Mg₂HgSe₃ [Cmc2₁] by r2SCAN+rVV10 -> formation energy from the elements -1.04 eV per atom